Crystal	Case	Theory	Remark	Segregation energy E_seg relative to the slab centre (negative = favourable) [eV per Al]
freestanding (001)-oriented antipolar Pbca ZrO₂ thin film with a thickness of 6 cation layers	orientation indexed to a 10.1 × 5.3 × 5.1 Å cell, clean slab, 1 substitutional Al at Zr sites with 1 interstitial H in each 53 Å² lateral cell, dopants in cation layer 1 from the surface	r2SCAN on r2SCAN+rVV10 geometries	the same calculation in r2SCAN+rVV10 missed its lab check; includes a lasting rearrangement of the host with the dopants in the middle; includes a rearrangement of a face with the dopants in the middle	-1.612